MgSe4Zn3 (I-42m) | r2SCAN meta-GGA | mean longitudinal polar phonon 33 meV
BaGe2As2 (P42mc) | r²SCAN+rVV10 and r²SCAN | mean longitudinal polar phonon 17 meV